First-principles data

Q: What does HSEsol give for Ta4WC2N3 (space group Cm)?
A: The near-Fermi-level density of states (DOS, window half-width ≈ 0.4 eV) is 0.278 states/eV per atom.